First-principles data

- amorphous oxide of In and Ga in the atomic ratio 3:1, O atom (bonded to 4 In; 3.96 Å from the defect) at interstitial H (charge +1; as a hydroxyl; nearest metals In at 2.6 Å, In at 2.6 Å, In at 2.6 Å, In at 2.8 Å and In at 3.2 Å): DFT (r2SCAN) (remark: not checked against measurements; a learned potential made the glass; includes a lasting rearrangement of the glass; without the cell's charged background, about 0.2 eV higher per unit of positive charge; with the core hole its sign may differ) initial-state O 1s core-level shift (CLS) from the mean O binding energy in the defect-free film 0.23 eV, change in the atom's initial-state O 1s binding energy on introducing the defect -0.01 eV
- In-Ga-Zn oxide (amorphous, 1:3:2 metal atomic ratio), O atom (bonded to 1 In, 2 Ga and 1 Zn; 3.57 Å from the defect) at an O vacancy with one H 2.5 Å away (charge -1; as H on metal; the missing O was bonded to 2 In, 1 Ga and 1 Zn; the metals nearest to the vacant site are In at 1.8 Å, In at 1.9 Å, Ga at 2.3 Å, Zn at 2.5 Å and Zn at 3.7 Å): DFT (r2SCAN) (remark: not checked against measurements; a learned potential made the glass; metals trap two of the electrons, and in HSE06 such forms are almost never as stable as charge +1; without the cell's charged background, about 0.2 eV higher per unit of positive charge; with the core hole its sign may differ) initial-state O 1s core-level shift (CLS) from the mean O binding energy in the defect-free film 0.13 eV, change in the atom's initial-state O 1s binding energy on introducing the defect -0.08 eV
- amorphous oxide of In and Zn in the atomic ratio 2:1, O atom (bonded to 3 In and 1 Zn; 3.03 Å from the defect) at interstitial H (charge -1; as a hydroxyl; nearest metals Zn at 2.1 Å, Zn at 2.4 Å, In at 2.7 Å, In at 2.8 Å and In at 2.9 Å): DFT (r2SCAN) (remark: not checked against measurements; a learned potential made the glass; it may ionize in a larger cell; metals trap two of the electrons, and in HSE06 such forms are almost never as stable as charge +1; without the cell's charged background, about 0.2 eV higher per unit of positive charge; with the core hole its sign may differ) initial-state O 1s core-level shift (CLS) from the mean O binding energy in the defect-free film 0.29 eV, change in the atom's initial-state O 1s binding energy on introducing the defect -0.10 eV
- In-Ga-Zn oxide (amorphous, 3:1:1 metal atomic ratio), O atom (bonded to 3 In and 1 Zn; 3.03 Å from the defect) at an O vacancy (charge 0; the missing O was bonded to 4 In; nearest metals In at 1.9 Å, In at 2.3 Å, In at 2.6 Å, In at 2.6 Å and In at 2.8 Å): DFT (r2SCAN) (remark: not checked against measurements; a learned potential made the glass; it may ionize in a larger cell; with the core hole its sign may differ) initial-state O 1s core-level shift (CLS) from the mean O binding energy in the defect-free film -0.08 eV, change in the atom's initial-state O 1s binding energy on introducing the defect 0.07 eV